| formula | system | method | remark | result |
|---|---|---|---|---|
| interstitial B at the coincidence interface of Al3Sc(111) with Ta-terminated WC-type TaN(0001) | most stable site, one solute atom per 0.87 nm², matched at 1:4 surface cells, rotated by 0°, TaN strained by -1.6% and -1.6% | r²SCAN | an idealized interface, with no sites tried inside the TaN | shortest B-Al distance from the solute 2.10 Å; shortest B-Ta distance from the solute 2.36 Å; Bader charge of the B solute -3.03 e; Voronoi volume of the B solute 11.0 Å³ |
| interstitial B at the metastable form of the Σ5 (310)[001] symmetric tilt grain boundary in θ-CuAl2 | preferred segregation site, areal solute density 1/0.91 nm⁻² | r²SCAN | - | shortest B-Al distance from the solute 2.11 Å; shortest B-Cu distance from the solute 2.41 Å; Voronoi volume of the B solute 12.0 Å³ |